compound & symmetry & theory & G [GPa] & elastic modulus (E) [GPa] \\
\hline
Zr$_{6}$O & #17 & r2SCAN & 53 & 137 \\